Computed values

With HSE06 hybrid DFT, we obtain for silicon-site silver (Ag_Si) in 3C-silicon carbide (3C polytype, charge -2, spin 1/2, about C3v symmetry, nucleus: C with 4 Si at 1.87 to 1.91 Å, 2.9 Å from the atom with the most spin, mean of 3 alike) a ¹³C hyperfine A-tensor eigenvalue closest to zero of 11.6 MHz, a principal ¹³C hyperfine coupling constant of intermediate magnitude of 11.7 MHz, a ¹³C hyperfine principal value Azz (largest in magnitude) of 21.7 MHz and a core spin-polarisation contribution to the ¹³C Fermi contact term of -3.34 MHz.

With HSE06 hybrid DFT, we obtain for a substitutional gold dopant (Au_C) in diamond (carbon) (charge +1, spin 1, about C3v symmetry, nucleus: C with 4 C at 1.52 to 1.55 Å, 3.94 Å from the atom with the most spin, mean of 6 alike) a ¹³C hyperfine A-tensor eigenvalue closest to zero of 14.3 MHz, a principal ¹³C hyperfine coupling constant of intermediate magnitude of 14.3 MHz, a ¹³C hyperfine principal value Azz (largest in magnitude) of 21.0 MHz and a core spin-polarisation contribution to the ¹³C Fermi contact term of -1.96 MHz.